Simulation summary

Within r2SCAN+rVV10, amorphous Ta54Ti46 oxide (remark: a learned potential made the glass) is found to have a density of 6.247 g/cm³, a Young's modulus of 101 GPa, a mean coordination of the cations of 5.64, a mean bond length of 1.947 Å and a formation energy of -3.13 eV/atom.
Within r2SCAN+rVV10, glassy 37Al2O3-45.2TiO2-17.8GeO2 (mol%) (remark: a learned potential made the glass) is found to have a density of 3.624 g/cm³, a Young's modulus of 129 GPa, a mean coordination of the cations of 4.89, a mean bond length of 1.855 Å and a formation energy of -3.02 eV/atom.
Within r2SCAN+rVV10, glassy Si0.46Sr0.27Zr0.2Al0.07O0.83N0.577 (remark: a learned potential made the glass) is found to have a density of 3.934 g/cm³, a Young's modulus of 103 GPa, a mean coordination of the cations of 5.19, a mean bond length of 2.153 Å and a formation energy of -2.44 eV/atom.
Within r2SCAN+rVV10, glassy 88.4SiO2-5.3Al2O3-6.3MgO (mol%) (remark: a learned potential made the glass) is found to have a density of 2.291 g/cm³, a Young's modulus of 70.2 GPa, a mean coordination of the cations of 4.03, a mean bond length of 1.658 Å and a formation energy of -2.97 eV/atom.